DFT results

Ca3GeSe4 [Pm-3m] | PET-MAD-S 1.6 (machine-learned potential) | E_form: -1.8 eV atom⁻¹
tetragonal Ru2PtNi9 [#123] | DFT (PBE) | E_form: 0.1 eV atom⁻¹
SnGe2SiO8 [Pmmm] | DFT (PBEsol) | E_form: -1.9 eV atom⁻¹
InAlN2 [P3m1] | DFT (r2SCAN) (remark: doubtful: it includes the strain energy of another functional's geometry) | E_form: -0.7 eV atom⁻¹
AgAuSn2 [P-3m1] | DFT (PBE) | E_form: -0.1 eV atom⁻¹
Tl4PbTe3 [I4/mcm] | PET-OMAD-S (machine-learned potential) | E_form: -0.3 eV atom⁻¹
trigonal Al3PAs2 [#156] | DFT (PBEsol) | E_form: -0.5 eV atom⁻¹
Y2Sc2InN5 [R3m] | DFT (PBEsol) | E_form: -1.5 eV atom⁻¹
tetragonal W7Ta [#115] | PET-OMat-S (machine-learned potential) | E_form: 0.1 eV atom⁻¹
rhombohedral CrPC [#166] | PET-OMat-S (machine-learned potential) (remark: doubtful: it includes the strain energy of another functional's geometry) | E_form: 0.4 eV atom⁻¹
rhombohedral PbGeSbAs [#160] | DFT (r2SCAN) (remark: doubtful: it includes the strain energy of another functional's geometry) | E_form: 0.1 eV atom⁻¹
trigonal In3P2As [#156] | PBE+D3(BJ) | E_form: -0.2 eV atom⁻¹
hexagonal NaSnP [#186] | DFT (PBEsol) | E_form: -0.3 eV atom⁻¹
tetragonal PbFeO2 [#123] | DFT (PBE) | E_form: -0.9 eV atom⁻¹
orthorhombic Mg3ZnF8 [#71] | WC (remark: doubtful: it includes the strain energy of another functional's geometry) | E_form: -3.2 eV atom⁻¹
orthorhombic HfMo2Si6 [#21] | DFT (r2SCAN) | E_form: -0.4 eV atom⁻¹